Calculated properties

## tetragonal Cs2KVF6 (I4/mmm, tetragonal)
PBE results
density: 4.01 g/cm³
energy above competing phases: -29 meV/atom
cohesive energy: 4.36 eV/atom
experimental value: Cs2KVF6 (elpasolite, Fm-3m): density = 4.2 g/cm³ (powder)

## monoclinic (HNO3)2(Cl2) (P21/c, monoclinic)
r²SCAN+D4 results
density: 1.84 g/cm³
energy above competing phases: 28 meV/atom

## KAuC2 (P4/mmm)
r2SCAN results
density: 4.60 g/cm³
energy above competing phases: 309 meV/atom
cohesive energy: 4.75 eV/atom

## RbLi3S2 (P-3m1)
r²SCAN+rVV10 results
density: 2.48 g/cm³
energy above competing phases: 44 meV/atom
cohesive energy: 3.39 eV/atom

## tetragonal K3Sn2I7 (I4/mmm, tetragonal)
r2SCAN results
density: 3.59 g/cm³
energy above competing phases: 67 meV/atom
cohesive energy: 2.54 eV/atom

## pyrite-type CuS2
r2SCAN results
density: 4.38 g/cm³
energy above competing phases: 10 meV/atom
cohesive energy: 3.45 eV/atom
states at Fermi level: 0.48 per eV per atom
experimental value: density = 4.24 g/cm³ (pyrite type)

## tetragonal YNi2Zn2 (I4/mmm, tetragonal)
r2SCAN results
density: 7.11 g/cm³
cohesive energy: 3.57 eV/atom
states at Fermi level: 0.47 per eV per atom

## TlF-I
r²SCAN+rVV10 results
density: 8.66 g/cm³
energy above competing phases: 19 meV/atom
cohesive energy: 3.49 eV/atom
experimental value: TlF (Pbcm): density = 8.2 g/cm³, cohesive energy = 3.02 eV per atom (heats of formation)

## Sr3Fe2O5(OH)2 (I4/mmm)
PBE results
density: 4.06 g/cm³
energy above competing phases: 41 meV/atom
cohesive energy: 4.86 eV/atom

## Pd2PtCu (Cmmm)
PBEsol results
density: 14.02 g/cm³
states at Fermi level: 0.98 per eV per atom

## double perovskite Sr2FeOsO6
r²SCAN+U results
density: 7.05 g/cm³
energy above competing phases: -73 meV/atom

## cubic Ni20Be3B6 (Fm-3m, cubic)
r2SCAN results
density: 7.81 g/cm³
energy above competing phases: 33 meV/atom
cohesive energy: 5.14 eV/atom
states at Fermi level: 0.42 per eV per atom

## rhombohedral Nb9Cu (R-3m, rhombohedral)
PBEsol results
density: 8.78 g/cm³
states at Fermi level: 1.32 per eV per atom

## ZnFeCrO4 (Imma)
r²SCAN+U results
density: 5.34 g/cm³
energy above competing phases: 0 meV/atom

## hexagonal CoRh (P-6m2, hexagonal)
r2SCAN results
density: 10.67 g/cm³
cohesive energy: 5.07 eV/atom
states at Fermi level: 0.777 per eV per atom

## rhombohedral Mo2CH (R-3m, rhombohedral)
r2SCAN results
density: 8.99 g/cm³
energy above competing phases: 38 meV/atom
cohesive energy: 5.42 eV/atom
states at Fermi level: 0.44 per eV per atom